CuAg$_{2}$TeS$_{3}$I (Cm) by PBE => volume per atom 25.4 Å^3/atom
Mg$_{2}$Ag$_{4}$SiGeTe$_{8}$ (C2) by r2SCAN+D3(BJ) (remark: doubtful: it includes the strain energy of another functional's geometry) => formation energy referenced to the I-4 phases of MgAg$_{2}$GeTe$_{4}$ and MgAg$_{2}$SiTe$_{4}$ 0.422 meV atom⁻¹